LuSF (P213, #198); r2SCAN meta-GGA; ΔE_f: -3.22 eV per atom
NbOF2 (C2, #5); r²SCAN+D4; ΔE_f: -3.00 eV per atom
SrPd2Bi2 (P4/nmm, #129); r²SCAN+rVV10; ΔE_f: -0.63 eV per atom
SrPtAl2 (Cmcm, #63); r2SCAN meta-GGA; ΔE_f: -0.89 eV per atom
antimony(III) bromide (P63/mcm, #193); r²SCAN+rVV10; ΔE_f: -0.59 eV per atom; vs lab value: SbBr3 (orthorhombic): formation enthalpy = -259.4 kJ/mol (298 K)
La5Al (P-62m); r2SCAN meta-GGA; ΔE_f: -0.10 eV per atom
NaCl-type ThGe; r²SCAN+rVV10; ΔE_f: -0.90 eV per atom
BaScSiP3 (Cmcm); r²SCAN+rVV10; ΔE_f: -1.09 eV per atom